We ran PBEsol on cubic AuRb₂Br (Fm3̄m) and found that its atomic volume is 33.7 Å³ per atom.